Q: What does PBEsol give for Ag at the Σ3 (112)[1-10] symmetric tilt grain boundary in bcc W (one solute atom per 0.74 nm²) (remark: the same calculation in r2SCAN missed its lab check)?
A: The segregation energy at the most stable site, relative to a substitutional site in bulk W (negative = favorable segregation) is -0.48 eV.

Task: estimate the r²SCAN+rVV10 result for the reaction O-H* + Co(iPr-amd)2 → O-Co(iPr-amd)* + HiPr-amd (first ligand exchange; iPr-amd = N,N'-diisopropylacetamidinato) on hydroxylated α-Al2O3(0001), with 15.3 bridging OH per nm² (1.37 nm² cell) (remark: crowded by its periodic images).
Answer: zero-point correction to Ea from the adsorbed state -0.11 eV and zero-point correction to ETS, with the separated reactants as the zero of energy -0.12 eV